Computed values

Crystal, Case, Theory, Remark, Result
alpha-quartz SiO₂, "Liᵢ-C_{Si}, charge +1, atom: O with 1 C at 1.43 Å, 1 Si at 1.68 Å and 1 Li at 1.95 Å, 1.4 Å from the defect", HSE06 ΔSCF on r²SCAN geometries, such values missed their lab check, core-level O 1s binding-energy shift (relative to the perfect crystal) 1.70 eV
bare (111) face of platinum, "reaction RuCp2 → C10H9Ru* + H* (by C-H scission; RuCp2 = bis(cyclopentadienyl)ruthenium), slab cell with a surface area of 1.07 nm²", r²SCAN+rVV10, its electronic state is in doubt, C-H distance at the transition state (a bond that the reaction breaks) 1.55 Å; lower bound on the transition state's imaginary frequency 801 cm-1